Simulation summary

r²SCAN+D4+SOC gives tetragonal BaIn₄Ga₃ (space group P4/mmm, tetragonal) a density of states N(E) averaged over approximately EF ± 0.4 eV of 0.308 states/eV per atom.